{"formula": "monoclinic Mn2PbTlSeBr5", "sg": "No. 11", "xc": "r²SCAN+U+rVV10", "average volume per atom [Å3/atom]": 27.7}
{"formula": "monoclinic YSiBrF4", "sg": "No. 11", "xc": "r²SCAN with independent particles and HSE06's gap, at long wavelengths", "independent-particle birefringence Δn in the long-wavelength limit": 0.275, "long-wavelength refractive index (IPA)": 1.63}